Calculated properties

the reaction SiHCl3* → SiHCl2* + Cl* on Si-terminated tetragonal MoSi2(112) precovered with 4.0 N(CH3)2 per nm², 1.24 nm² cell
functional: RPBE//rev-vdW-DF2
remark: the barrier may be too low, as DFT didn't follow the whole path; the reactant is unbound in this method, so this means little
reaction barrier measured from the adsorbed reactant: 1.37 eV

bare germanium (001) surface with a 2×1 reconstruction, band of the bend of GeH bonded to three Ge (2 modes per cell) at the reacting site after the step SiH3CH3(g) → SiH2CH3* + H* (at the two atoms of one dimer (bare Ge and bare Ge)), 2.6 nm² cell
functional: PBEsol
remark: not checked against measurements; the product may have lower forms
out-of-plane IR intensity per cell: 0.3 km/mol

bare (0001) face of beta-Si3N4, C atom (bonded to 3 C) of intact adsorbed Ru(EtCp)2, coverage 0.67 per nm²
functional: PBEsol ΔSCF on r2SCAN+rVV10 geometries
remark: not checked against measurements; the surface is metastable, as it has a lower form; partly dissociated, with a bond stretched by over 18%; less sure, as electrons probably drifted into a level that the hole pulls down
core-level C 1s binding-energy shift (relative to C bonded to 3 C and Ru in gaseous Ru(EtCp)2): 0.11 eV

reaction TiI4* → TiI3* + I* on Si-terminated C54-TiSi2(111) precovered with 5.9 I per nm², 1.36 nm² cell
functional: harmonic transition-state theory on rev-vdW-DF2
remark: this method missed its lab check on clean surfaces' barriers; the layer has a lower arrangement that the search missed; the surface itself rearranges; only an estimate, as no saddle converged; may be too fast, as any rise to the separated fragments isn't counted
log₁₀ of the forward rate constant k_f (s⁻¹) at 200 °C: -14.0
log₁₀ of the forward rate constant k_f (s⁻¹) at 300 °C: -9.5
log₁₀ of the forward rate constant k_f (s⁻¹) at 400 °C: -6.4
log10 of the reactive sticking coefficient at 300 °C, neglecting site blocking by the layer: -21.9

amorphous In-Ga-Zn oxide (In:Ga:Zn = 1:3:6), Zn atom (neighbours O at 1.90, 1.92, 2.00 and 2.13 Å; nearest metal Zn at 2.78 Å; 2.34 Å from the defect) at an O vacancy (charge +2; the missing O was bonded to 1 Ga and 2 Zn; nearest metals Zn at 2.3 Å, Zn at 2.4 Å, Ga at 2.5 Å, Zn at 2.9 Å and Ga at 3.0 Å)
functional: HSE06 ΔSCF on r2SCAN geometries
remark: not checked against measurements; a learned potential made the glass; without the cell's charged background, about 0.2 eV higher per unit of positive charge
Zn 2p chemical shift in binding energy, referenced to the average of all Zn sites in the defect-free film: 0.75 eV

aqueous etch step in which H2O cleaves the Si-Si bond of SiF3-Si(GeH3)3 (cluster model of SiGe), 3 further explicit waters, in pure water, associative path
functional: LC-ωPBE-D3(BJ)/SMD//B3LYP-D4
remark: this method missed its lab check
Gibbs free energy of the reactant complex relative to the separated reactants at 25 °C: 27.8 kJ mol⁻¹
first transition-state free energy with respect to infinitely separated reactants (silicon–oxygen bond formation and hydrogen transfer, 25 °C): 56.4 kJ mol⁻¹
free energy of intermediate 1 (adduct) at 25 °C with respect to the separated reactants: 14.7 kJ mol⁻¹
Gibbs energy change from the separated reactants to transition state 2 (Si–Si bond scission) at 25 °C: 95.8 kJ mol⁻¹
Gibbs free energy change at 25 °C from the separated reactants to the second intermediate, with the bond broken and a new group bonded to the central atom: 93.6 kJ mol⁻¹
Gibbs free energy change from the separated reactants to the product complex at 25 °C: -73.5 kJ mol⁻¹

gaseous CoCp(vtms), name: (cyclopentadienyl)(vinyltrimethylsilane)cobalt
functional: G0W0@ωB97X-D3(BJ)//ωB97X-D3(BJ)
remark: not checked against measurements
BE of occupied level 1 (levels counted from the highest, degeneracies grouped): 7.3 eV
BE of occupied level 2 (levels counted from the highest, degeneracies grouped): 7.6 eV
BE of occupied level 3 (levels counted from the highest, degeneracies grouped): 7.8 eV
BE of occupied level 4 (levels counted from the highest, degeneracies grouped): 8.0 eV
BE of occupied level 5 (levels counted from the highest, degeneracies grouped): 8.1 eV
BE of occupied level 6 (levels counted from the highest, degeneracies grouped): 8.3 eV

alpha-quartz SiO2 (P3221, trigonal), fluorine–hafnium complex (F_{O}–Hf_{Si}), net spin 0 μB at charge +1 and 1 μB at charge 0, in a metastable form at charge 0
functional: HISS
remark: it has rearranged away from the named sites; one charge is never the lowest (negative U); one vibration describes it poorly; from an extrapolated curve; such barriers missed their lab check, and real ones can be far lower
classical thermal barrier for electron capture from the 1D configuration-coordinate model, starting charge state +1: 0.02 eV

amorphous InGaZnO4 (cooled at 270 K/ps), O atom (bonded to 3 In and 1 Zn; 2.63 Å from the defect) at an O vacancy with one H 3.0 Å away (charge -1; as H on metal; the missing O was bonded to 1 In, 1 Ga and 1 Zn; the metals nearest to the vacant site are Zn at 1.6 Å, In at 2.0 Å, Ga at 2.5 Å, Zn at 3.1 Å and Zn at 3.5 Å)
functional: r2SCAN
remark: not checked against measurements; a learned potential made the glass; it may ionize in a larger cell; metals trap two of the electrons, and in HSE06 such forms are almost never as stable as charge +1; includes a lasting rearrangement of the glass; without the cell's charged background, about 0.2 eV higher per unit of positive charge; with the core hole its sign may differ
initial-state O 1s core-level shift (CLS) from the mean O binding energy in the defect-free film: -0.24 eV
initial-state O 1s core-level binding energy shift relative to the same atom in the defect-free structure: 0.28 eV

tetragonal Al2SbAs (P-4m2, tetragonal), carbon incorporated on the aluminum sublattice, an ordered alloy
functional: r2SCAN+rVV10 with HSE06 band edges
remark: spin-orbit coupling matters here, and is left out; this method missed its lab check
E(0/+) - E_VBM: 0.81 eV
E_CBM - E(0/+): 0.52 eV
E(-/0) - E_VBM: 1.17 eV
E_CBM - E(-/0): 0.17 eV

silicon diffusing along a symmetric Σ3 (111)[1-10] tilt boundary in FCC iridium
functional: PBEsol
remark: the same calculation in r2SCAN missed its lab check
ΔE_sub of Si relative to the most stable Si state there: 0.00 eV
energy of the Si_Ir–V_Ir pair relative to the most stable Si state there: 1.41 eV

gaseous WF5(OH), name: pentafluoro(hydroxo)tungsten
functional: CCSD(T)//ωB97X-D3(BJ)
remark: not checked against measurements
vertical ionization potential: 13.88 eV
IE_ad: 11.99 eV
vertical electron affinity (VEA): 2.11 eV
adiabatic EA: 2.81 eV
vertical photodetachment energy of the anion: 3.43 eV

beta-Ga2O3 (C2/m, monoclinic), aluminum–beryllium complex (Al_{Ga}–Be_{Ga}), charge -1, on the Ga site with 6 O at 1.94 to 2.07 Å and the Ga site with 4 O at 1.84 to 1.87 Å
functional: r2SCAN
atoms-in-molecules (AIM) charge of one gallium atom 2.7 Å from the defect's center: 1.99 e
O Bader charge (mean of 2 atoms, 2.8 Å from defect centre): -1.40 e
atoms-in-molecules (AIM) charge of one oxygen atom 2.9 Å from the defect's center: -1.40 e
atoms-in-molecules (AIM) charge of one oxygen atom 3.0 Å from the defect's center: -1.41 e
atoms-in-molecules (AIM) charge of one oxygen atom 3.5 Å from the defect's center: -1.39 e
atoms-in-molecules (AIM) charge of one gallium atom 4.0 Å from the defect's center: 1.90 e

clean cobalt (0001) surface, ordered monolayer of the carboxylic acid C8H8O2 (R-COOH → RCOO* + ½ H2, R = benzyl), 3.17 molecules per nm², 1 per cell
functional: r2SCAN+rVV10 on rev-vdW-DF2 geometries
remark: not checked against measurements; uncertain by about 0.2 μB
adsorbate-induced shift in the spin moment of the FM slab: 0.4 μB per molecule

TS for the homogeneous vapor-phase exchange of ligands that converts Sn(CH3)4 and SiCl(CH3)3 into Sn(CH3)3Cl and Si(CH3)4, singlet path
functional: ωB97X-D3(BJ)
modulus of the imaginary frequency ω‡: 269 cm⁻¹
sum of Hirshfeld charges on the atoms of the first reactant: 0.22 e

gaseous CdI2, name: cadmium diiodide
functional: binary-encounter-Bethe (BEB) theory on G0W0 levels//ωB97X-D3(BJ)
remark: not checked against measurements
electron-impact TICS at 70 eV: 15.1 Å²
electron-impact TICS at 100 eV: 14.0 Å²
electron-impact TICS at 200 eV: 10.6 Å²
electron-impact TICS at 500 eV: 6.08 Å²
electron-impact TICS at 1000 eV: 3.67 Å²

the reaction Ni(CO)4* → Ni(CO)3* + CO* on Ni/Si-terminated NiSi(111) precovered with 4.3 I per nm², 1.16 nm² cell
functional: optB88-vdW//rev-vdW-DF2
remark: the same calculation in rev-vdW-DF2 missed its lab check on clean surfaces' barriers
reaction barrier measured from the adsorbed reactant: 0.62 eV
energy of the activated complex relative to the reactant in the gas phase: 0.10 eV

a-In2O3, one H2O molecule, at one cell's lowest site, centred 2.03 Å from the nearest atom of the undisturbed glass, closest contact H to O 1.31 Å
functional: rev-vdW-DF2 on r2SCAN+rVV10 geometries
remark: not checked against measurements; a learned potential made the glass; bonds of the glass change; for the intact gas, which may also react with the glass; the energy may include a settling of the glass
solution energy (relative to the free gas, negative if bound): 0.16 eV

reaction MoH2Cp2* → MoH2(cyclo[CCHCHCHCH])(Cp)* + H* on Mo(111)
functional: r2SCAN+rVV10//rev-vdW-DF2
remark: this method puts whole depositions too far uphill; an adsorbate's ring lies on the surface, and has nearly left its metal
reaction energy with each species adsorbed separately: -0.39 eV

amorphous In-Ga-Zn oxide (In:Ga:Zn = 3:1:1), Ga atom (bonded to 5 O; 3.67 Å from the defect) at an O vacancy with one H 3.6 Å away (charge -1; as H on metal; the missing O was bonded to 3 In; the metals nearest to the vacant site are Ga at 1.7 Å, In at 1.7 Å, In at 2.3 Å, In at 3.1 Å and In at 3.1 Å)
functional: r2SCAN
remark: such values missed their lab check; a learned potential made the glass; it may ionize in a larger cell; metals trap two of the electrons, and in HSE06 such forms are almost never as stable as charge +1; the sign means little, as η is near 1
⁷¹Ga QCC (C_Q): -6.6 MHz
EFG asymmetry parameter η: 0.99

4H-SiC (P63mc, hexagonal), iron incorporated on the carbon sublattice, 4H polytype, quasi-cubic (k) C site, charge +2, 2 unpaired electrons, Fe relaxed off the site
functional: PBEsol (partly with r2SCAN force constants) + T-matrix
remark: not checked against measurements; the defect's scattering is probably a little low; a charged defect's resonance can depend on the cell's size; leaves out scattering by the defect's spin or reorientation; from a small supercell, whose images affect the defect strongly; rough, as it relaxed to another structure than r2SCAN's; that move may be an artifact of one k-point; sensitive to a small gap between the defect's levels
lowest frequency of resonant phonon scattering, identified from phase shifts, sharp or broad: 3.5 THz

interstitial hydrogen in amorphous SnO2, 156-atom sample no. 5, Fermi level at the conduction band minimum, against ½H2
functional: DD-PBE0
remark: a learned potential made the glass; the activation energy is too high, to judge by measurements on In-Ga-Zn oxides
formation energy of the most stable site plus percolation barrier for migration, charge +1: -0.22 eV

the aqueous cleavage of the Ti-O bond of TiF3-OSi(OH)3 (a cluster model of a silicate of Ti) by H2O2 (keeping its O-O bond), 3 further explicit waters, etchant at 1 mol/L, a path on which the metal first binds the new group
functional: ωB97M-V/SMD//B3LYP-D4
remark: this method missed its lab check; includes the metal's uptake of water; the metal may hold too few waters; forms with a further bridge, which can be much lower, were left out
Gibbs free energy of the reactant complex relative to the separated reactants at 25 °C: -35.7 kJ mol⁻¹
ΔG‡(TS1) vs. separated reactants (Ti–O formation, 25 °C): -5.6 kJ mol⁻¹
ΔG(INT1) at 25 °C relative to separated reactants (scissile bond intact, incoming non-water ligand coordinated to the metal): -32.2 kJ mol⁻¹
relative Gibbs energy ΔG of INT2 (bond uncleaved, incoming non-water group bound to the metal, 25 °C, separated reactants as zero): -1.9 kJ mol⁻¹
Gibbs free energy at 25 °C of the 3rd intermediate (bond uncleaved, newly coordinated non-aqua ligand on the metal) minus that of the isolated reactants: -30.5 kJ mol⁻¹
free energy of intermediate INT4 relative to the separated reactants, unbroken bond and a new non-water ligand bound to the metal, 25 °C: -17.0 kJ mol⁻¹

the aqueous cleavage of the Si-C bond of Si(OH)2F-CH3 (a cluster model of a low-k organosilicate) by two HF, 3 further explicit waters, etchant at 1 mol/L, its parts already together, an alternative to the lowest path found, associative path
functional: LC-ωPBE-D3(BJ)/SMD//B3LYP-D4
remark: this method missed its lab check
Gibbs energy of activation at 25 °C taken as the largest increase from the reactants or any preceding minimum: 156.1 kJ mol⁻¹

gas-phase oxidative-addition pathway from Ni(CO)3 + HF to NiHF(CO)3
functional: ωB97M-V//ωB97X-D3(BJ)
Eckart tunnelling correction κ for the highest-energy TS at 100 °C: 1.4
Eckart tunnelling correction κ for the highest-energy TS at 200 °C: 1.2
Eckart tunnelling correction κ for the highest-energy TS at 300 °C: 1.2
Eckart tunnelling correction κ for the highest-energy TS at 400 °C: 1.1

GaAs (F-43m, cubic), ordered alloy with Bi substituting for 1 of 8 As atoms, neutral Ga8As7Bi cell of symmetry F-43m, in shear on (111) along [11-2], other stresses relaxed
functional: PBEsol
shear stress based on instantaneous area at a shear strain γ of 1.4%: 0.43 GPa
shear stress based on instantaneous area at a shear strain γ of 3.5%: 1.05 GPa
shear stress based on instantaneous area at a shear strain γ of 7%: 1.96 GPa
shear stress based on instantaneous area at a shear strain γ of 10.5%: 2.72 GPa
shear stress based on instantaneous area at a shear strain γ of 14%: 3.31 GPa
shear stress based on instantaneous area at a shear strain γ of 17.5%: 3.72 GPa

amorphous In-Ga oxide (In:Ga = 1:5), Ga atom (bonded to 5 O; 3.40 Å from the defect) at an O vacancy holding one H (charge +1; as H on metal; the missing O was bonded to 3 Ga; nearest metals Ga at 1.9 Å, Ga at 2.2 Å, Ga at 2.5 Å, Ga at 3.4 Å and Ga at 3.4 Å)
functional: r2SCAN
remark: such values missed their lab check; a learned potential made the glass; includes a lasting rearrangement of the glass
⁷¹Ga QCC (C_Q): 11.7 MHz
EFG asymmetry parameter η: 0.26

chd adsorbed on Ru(0001) precovered with 1.3 dmpd per nm², 1.59 nm² cell, chd: 1,3-cyclohexadiene, dmpd: 2,4-dimethylpentadienyl
functional: RPBE//rev-vdW-DF2
remark: the same calculation in rev-vdW-DF2 missed its lab check on clean surfaces; the clean surface's cell may differ in width
change in adsorption energy relative to the clean surface (positive = weaker binding): 0.44 eV

HfZrO4 (Pc, monoclinic), strontium–tantalum complex (Sr_{Hf}–Ta_{Hf}), polar orthorhombic phase, Hf and Zr in alternate (001) planes, charge -2, spin 1/2, about C1 symmetry, nucleus: Sr with 8 O at 2.26 to 3.08 Å, part of the defect, 3.52 Å from the atom with the most spin
functional: HSE06
remark: the sign means little, as η is near 1
C_Q(⁸⁷Sr): -45.5 MHz
EFG asymmetry parameter η: 0.97

amorphous In-Ga-Zn-O (In:Ga:Zn = 1:1:4), O atom (bonded to 1 In and 3 Zn; 2.73 Å from the defect) at interstitial H (charge -1; as H on metal; nearest metals Zn at 1.6 Å, Zn at 1.8 Å, Zn at 2.7 Å, Zn at 3.0 Å and Ga at 3.1 Å)
functional: HSE06 on r2SCAN geometries
remark: such values missed their lab check; a learned potential made the glass; usually not the lowest form at this charge
oxygen-17 quadrupolar coupling C_Q: 2.65 MHz

a-Zr2Al2O7, one triplet O2 molecule, at one cell's bottleneck, in a ring of 4 Al, 3 Zr and 7 O atoms, centred 1.49 Å from the nearest atom of the undisturbed glass, closest contact O to Al 2.04 Å
functional: rev-vdW-DF2 on r2SCAN+rVV10 geometries
remark: not checked against measurements; a learned potential made the glass; bonds of the glass change; the search can miss sites where the gas takes an electron or reacts; for the intact gas, which may also react with the glass; the gas is partly an ion, which semilocal DFT favours; a lower path may be missing
percolation barrier for permeation through the glass, measured from the free gas: 4.33 eV
diffusion barrier (highest point on the lowest-barrier path through the glass, relative to the lowest-energy site): 3.65 eV

aqueous [Pt(C3H3O4)(H2O)3]⁺, square planar, singlet, ligand bound by 1 carboxyl O, protonated at carboxyl O; ligand, in any protonation state: malonate
functional: ωB97M-V/SMD//B3LYP-D4 with no outer waters
Pt–ligand Wiberg bond order (carboxyl O donor): 0.45
lowest Wiberg index between platinum and an aqua ligand: 0.33
greatest Pt–O_w Wiberg index among the water ligands: 0.41